Calculations on perovskite SrZrO3 with 2 Gd for Sr and 1 Sr vacancy in 8 formula units (lowest arrangement found, stress-free, space group Pm) with r²SCAN+rVV10 (remark: not checked against measurements) yield an average bond length at the Sr sites of 2.618 Å, a minimum bond length around Sr of 2.427 Å, an effective co-ordination number of strontium of 7.3, a greatest distance of any Sr atom from its ideal site of 0.28 Å, an average bond length at the Gd sites of 2.454 Å and a minimum bond length around Gd of 2.313 Å.